crystal	space group	case	theory	remark	result
HfSi2 (0001)	P6_222, no. 180	11.3 Å film	r2SCAN	-	mean distance to the nearest neighbour 2.605 Å; distance between the film's outermost nuclei 9.085 Å; shortest distance between two atoms 2.549 Å
AgCu	Cmmm, no. 65	-	PBEsol	without LO-TO splitting	highest zone-center phonon frequency 244 cm-1
orthorhombic Sb2S3	-	substitutional C impurity at the S site (C(S)) (2-fold site), 1 in 24	LDA	doubtful	net spin moment of the cell 0.070 μB
VNbO4	I-4m2	N substituting for O (next to 1 Nb and 2 V), 1 in 20	r2SCAN	-	lattice constant c 9.423 Å; mean distance from the doped site to its 3 nearest neighbours 1.883 Å; change in volume per atom -1.666 %
Rb2LaNb2O7Cl	P4/mmm, no. 123	substitutional N impurity at the O site (N(O)) (6-fold site), 7.14% N	PBEsol	doubtful: differences from other cells or methods may come from unequal k-meshes, smearings or other settings	largest spin moment on one atom 0.710 μB
Ba2V2O7	C2/m, no. 12	substitutional K impurity at the Ba site (K(Ba)), 1 in 6	r2SCAN	-	net spin moment of the cell 1 μB; largest spin moment on one atom 0.097 μB
Mg2YGa4 (001)	C2/c, no. 15	8.6 Å film	HSE06	doubtful: it includes the strain energy of another functional's geometry	surface energy 0.94 J/m2
Fe2Pd6Au (010)	Fmmm, no. 69	11.4 Å film	MACE-MPA-0 (machine-learned potential)	-	surface energy 1.44 J/m2
Cu2Al (10-10)	P-3m1, no. 164	10.7 Å film	PET-MAD-S 1.6 (machine-learned potential)	doubtful: the cell's symmetry or starting geometry may have kept it from a lower structure	surface energy 1.78 J/m2
MnPt8	I4/mmm, no. 139	-	r2SCAN	-	density of states within about 0.4 eV of the Fermi level 1.015 states/eV per atom; spin polarisation near the Fermi level 14.47 %; largest spin moment on one atom 4.122 μB
Ca5ZnIn4 (110)	P4/mmm, no. 123	5.3 Å film	LDA	doubtful: the cells may differ in a second way, such as a distortion that only some of them made, so their differences needn't come from the stated change	work function 2.45 eV
LaAlTe2	Pm, no. 6	substitutional Bi impurity at the Te site (Bi(Te)) (next to 1 Al), 1 in 12	PET-OMAD-S+D3(BJ) (machine-learned potential)	-	substitution energy 1.40 eV